Simulation summary

According to transition-state theory on rev-vdW-DF2//r2SCAN+rVV10, the etch step HCl(g) → Cl (on 1 Ga) + H (on 1 O) (HCl splitting its H-Cl bond, starting over Ga and O) on Ga2O3(010) (β phase) with a fluorinated surface of 2.9 terminal and 8.7 bridging F per square nanometre (1.37 nm² surface cell) (remark: not checked against measurements; the surface is metastable, as it has a lower form) has a log₁₀[r(1 Torr, 25 °C)/s⁻¹] for reaction from the gas phase (r per free site) of 4.8, a log₁₀[r(1 Torr, 250 °C)/s⁻¹] for reaction from the gas phase (r per free site) of 3.7, a log₁₀[r(1 Torr, 600 °C)/s⁻¹] for reaction from the gas phase (r per free site) of 3.3, a log₁₀[k(25 °C)/s⁻¹] for reaction from the adsorbed complex of 5.4, a log₁₀[k(250 °C)/s⁻¹] for reaction from the adsorbed complex of 8.5 and a log₁₀[k(600 °C)/s⁻¹] for reaction from the adsorbed complex of 10.2.

According to r2SCAN+rVV10, monoclinic (P21/c) Hf0.5Zr0.5O2 with Y on 3.12% of the cation sites and F on 1.56% of the anion sites (stress-free, one quasi-random Zr16Hf15YO63F cell) (remark: not checked against measurements) has a calculated VBM–CBM gap (counting any defect levels) of 4.33 eV.